Bi2N in I41/amd was studied in DFT (r2SCAN) (remark: without LO-TO splitting), where its top zone-centre optical mode equals 132 cm^-1. Within DFT (r2SCAN), CaBaPH in No. 186 (remark: without LO-TO splitting) is found to have a top zone-centre optical mode of 903 cm^-1. Within SOGGA, Hg5SSeTe3 in R3m (+1% uniaxial strain along [0001]) (remark: without LO-TO splitting) is found to have a top zone-centre optical mode of 244 cm^-1. Within HSE12s, intermetallic Ca<sub>2</sub>AgIn in No. 225 (remark: without LO-TO splitting) is found to have a top zone-centre optical mode of 182 cm^-1. Within DFT (PBEsol), Sc2SnO in R-3m (remark: without LO-TO splitting) is found to have a top zone-centre optical mode of 429 cm^-1. Within DFT (r2SCAN), yttrium telluride (Y<sub>4</sub>Te<sub>3</sub>) in No. 166 (remark: without LO-TO splitting) is found to have a top zone-centre optical mode of 182 cm^-1. Within DFT (r2SCAN), intermetallic CrRh<sub>2</sub> in No. 63 (remark: without LO-TO splitting) is found to have a top zone-centre optical mode of 271 cm^-1. intermetallic Au<sub>4</sub>AgIn in No. 12 (+1.6% strain along the [001] axis, no transverse cell relaxation) was studied in PET-OMAD-S (machine-learned potential) (remark: without LO-TO splitting), where its top zone-centre optical mode equals 148 cm^-1. K3Ta2BiO9 in P-3m1 (+1.5% biaxial strain in the (0001) plane) was studied in HISS (remark: without LO-TO splitting), where its top zone-centre optical mode equals 903 cm^-1. PbSi<sub>2</sub>CGe<sub>2</sub> in No. 156 (biaxially strained by +1% in the (11-20) plane) was studied in PET-OMat-S (machine-learned potential) (remark: without LO-TO splitting), where its top zone-centre optical mode equals 696 cm^-1. lanthanum iridium hydride (LaIrH<sub>6</sub>) in No. 166 (biaxially strained by +2.4% in the (11-20) plane) was studied in r²SCAN+D3(BJ) (remark: without LO-TO splitting), where its top zone-centre optical mode equals 2150 cm^-1. intermetallic Ti<sub>2</sub>Ru<sub>3</sub>Al in No. 123 (ε<sub>biax</sub> = +3.6% in the (001) plane, all other strains zero) was studied in DFT (r2SCAN) (remark: without LO-TO splitting), where its top zone-centre optical mode equals 350 cm^-1. Within DFT (PBEsol), MgHfAg4 in Cmmm (at 6 GPa) (remark: without LO-TO splitting) is found to have a top zone-centre optical mode of 257 cm^-1. In<sub>2</sub>AgPSe<sub>2</sub> in No. 119 (biaxially strained by +1% in the (001) plane) was studied in DFT (PBEsol) (remark: without LO-TO splitting), where its top zone-centre optical mode equals 305 cm^-1. Within r²SCAN+D3(BJ), lutetium lead iodide (Lu<sub>2</sub>PbI<sub>2</sub>) in No. 166 (biaxially strained by -2.25% in the (0001) plane) (remark: without LO-TO splitting) is found to have a top zone-centre optical mode of 149 cm^-1. Within DFT (PBEsol), Ti<sub>6</sub>SeO<sub>5</sub> in No. 189 (biaxially strained by +2% in the (10-10) plane) (remark: without LO-TO splitting) is found to have a top zone-centre optical mode of 458 cm^-1. Within hybrid DFT (HSE06), intermetallic Ti<sub>5</sub>In in No. 189 (biaxially strained by -1% in the (0001) plane) (remark: without LO-TO splitting) is found to have a top zone-centre optical mode of 282 cm^-1. Within hybrid DFT (HSE06), In3Al2P3As2 in R3m (at 1.5 GPa) (remark: without LO-TO splitting) is found to have a top zone-centre optical mode of 451 cm^-1. Cu3Si in Pm-3m was studied in optB88-vdW (remark: without LO-TO splitting), where its top zone-centre optical mode equals 252 cm^-1. intermetallic TiRhAu in No. 15 (lattice parameters set to TiRhCu values) was studied in DFT (r2SCAN) (remark: without LO-TO splitting), where its top zone-centre optical mode equals 300 cm^-1. Within MACE-MPA-0 (machine-learned potential), intermetallic Sc<sub>3</sub>Ir<sub>2</sub>Cu in No. 65 (remark: without LO-TO splitting) is found to have a top zone-centre optical mode of 238 cm^-1. Within SevenNet-l3i5 (machine-learned potential), intermetallic TaRuIrCu in No. 47 (remark: doubtful: it relaxed to a cell whose proportions differ from the given one's by over 8%; without LO-TO splitting) is found to have a top zone-centre optical mode of 194 cm^-1. Within DFT (r2SCAN), intermetallic BaAuIn<sub>3</sub> in No. 107 (ε<sub>biax</sub> = +2% in the (110) plane, all other strains zero) (remark: without LO-TO splitting) is found to have a top zone-centre optical mode of 132 cm^-1. Ga<sub>4</sub>Te<sub>3</sub>Se in No. 156 (under 1.5 GPa) was studied in rVV10 (remark: without LO-TO splitting), where its top zone-centre optical mode equals 279 cm^-1. Within DFT (PBEsol), intermetallic NbCoNiAl in No. 216 (under 1.5 GPa) (remark: without LO-TO splitting) is found to have a top zone-centre optical mode of 317 cm^-1. intermetallic Mg<sub>2</sub>NiCu in No. 225 was studied in DFT (r2SCAN) (remark: without LO-TO splitting), where its top zone-centre optical mode equals 310 cm^-1. Within r²SCAN+rVV10, GeAs<sub>2</sub>Te<sub>4</sub> in No. 166 (biaxially strained by +1.2% in the (0001) plane) (remark: without LO-TO splitting) is found to have a top zone-centre optical mode of 194 cm^-1. magnesium tantalum oxide (MgTa<sub>2</sub>O<sub>6</sub>) in No. 12 was studied in DFT (r2SCAN) (remark: without LO-TO splitting), where its top zone-centre optical mode equals 873 cm^-1. L21 Co<sub>2</sub>MnSi (biaxially strained by +1% in the (001) plane) was studied in DFT (r2SCAN) (remark: without LO-TO splitting), where its top zone-centre optical mode equals 323 cm^-1. Within Tersoff (force field), Ge<sub>3</sub>Si<sub>5</sub> in No. 160 (uniaxially strained by -1.6% along [0001]) (remark: without LO-TO splitting) is found to have a top zone-centre optical mode of 519 cm^-1. Within DFT (PBEsol), intermetallic Au<sub>2</sub>TiAl in No. 225 (remark: without LO-TO splitting) is found to have a top zone-centre optical mode of 225 cm^-1. Rb2GeF4Br2 in I4/mmm was studied in DFT (PBEsol) (remark: without LO-TO splitting), where its top zone-centre optical mode equals 552 cm^-1.